First-principles data

Task: estimate the WC result for CsCl-type ScRu.
Answer: density of states N(E) averaged over approximately E$_F$ ± 0.2 eV 0.918 states/eV per atom and ⟨v$_F$⟩ 5.179 10⁵ m/s

Q: What does GGA-PBE give for Co1 Ga5 Lu1 (P4/mmm) (-3% [001] uniaxial strain, lateral dimensions fixed)?
A: The density of states N(E) averaged over approximately E$_F$ ± 0.2 eV is 0.301 states/eV per atom, the total energy per atom referenced to zero strain is 8.525 meV/atom and the σ (uniaxial, tension positive) is -5.507 GPa.

Q: What does PBE+D3(BJ) give for AgCu2Sn (Fm-3m) (+4.5% biaxial strain in the (111) plane)?
A: The density of states N(E) averaged over approximately E$_F$ ± 0.2 eV is 0.250 states/eV per atom.

Q: What does LDA (VWN) give for Co2 Mo1 (Fd$\bar{3}$m) (in the unit cell of NbCo$_2$)?
A: The density of states N(E) averaged over approximately E$_F$ ± 0.2 eV is 1.773 states/eV per atom, the spin polarization near the Fermi level is -18.55 % and the maximum site-projected spin moment is 0.548 Bohr magnetons.

Task: estimate the r²SCAN result for PtSn4-type IrSn$_4$ (+1.5% equibiaxial strain in (001)).
Answer: density of states N(E) averaged over approximately E$_F$ ± 0.2 eV 0.350 states/eV per atom and mean biaxial stress (tension positive) 2.235 GPa

Q: What does AM05 give for As1 Co1 Cr1 (P$\bar{6}$2m) (remark: not the ground state)?
A: The density of states N(E) averaged over approximately E$_F$ ± 0.2 eV is 1.084 states/eV per atom, the spin polarization near the Fermi level is 19.38 % and the maximum site-projected spin moment is 2.499 Bohr magnetons.

Task: estimate the DFT-LDA result for beta′-TaRu (+2% equibiaxial strain in (001)).
Answer: density of states N(E) averaged over approximately E$_F$ ± 0.2 eV 1.079 states/eV per atom, ⟨v$_F$⟩ 4.538 10⁵ m/s, total energy per atom referenced to zero strain 13.65 meV/atom and mean biaxial stress (tension positive) 6.199 GPa

Task: estimate the GGA-PBE result for Ag1 Au1 (P6$_3$/mmc) (in the unit cell of AuSn).
Answer: density of states N(E) averaged over approximately E$_F$ ± 0.2 eV 0.302 states/eV per atom and ⟨v$_F$⟩ 8.436 10⁵ m/s

Task: estimate the GGA-PBEsol result for O1 Rb1 Se1 Ti1 (Pmm2).
Answer: density of states N(E) averaged over approximately E$_F$ ± 0.2 eV 0.501 states/eV per atom, ⟨v$_F$⟩ 1.935 10⁵ m/s, spin polarization near the Fermi level 97.06 % and maximum site-projected spin moment 0.682 Bohr magnetons

Q: What does GGA-PBEsol give for Ag1 Cl6 Cs2 Tl1 (P4/mmm)?
A: The density of states N(E) averaged over approximately E$_F$ ± 0.2 eV is 0.134 states/eV per atom.

Task: estimate the GGA-PBE result for Ge5 Si3 Sn2 (R3m).
Answer: density of states N(E) averaged over approximately E$_F$ ± 0.2 eV 0.057 states/eV per atom

Task: estimate the GGA-PBEsol result for Co1 Cu1 Nb6 (Pm$\bar{3}$) ([001] axis strained uniaxially by -1.6%).
Answer: density of states N(E) averaged over approximately E$_F$ ± 0.2 eV 0.951 states/eV per atom, total energy per atom referenced to zero strain 4.585 meV/atom and σ (uniaxial, tension positive) -5.656 GPa

Q: What does GGA-PBE give for As1 F1 Tl4 (R$\bar{3}$m) (remark: doubtful)?
A: The density of states N(E) averaged over approximately E$_F$ ± 0.2 eV is 0.321 states/eV per atom.

Task: estimate the RPBE result for Al1 Au3 La1 Si1 (P2/m) (in the unit cell of LaAu$_3$GaAl).
Answer: density of states N(E) averaged over approximately E$_F$ ± 0.2 eV 0.391 states/eV per atom

Task: estimate the r²SCAN result for Ag1 Cu2 Sb1 (F$\bar{4}$3m) (P = 2 GPa).
Answer: density of states N(E) averaged over approximately E$_F$ ± 0.2 eV 0.283 states/eV per atom and ⟨v$_F$⟩ 6.467 10⁵ m/s

Q: What does DFT-LDA give for N2 Ti1 Zr1 (Pmmn)?
A: The density of states N(E) averaged over approximately E$_F$ ± 0.2 eV is 0.335 states/eV per atom.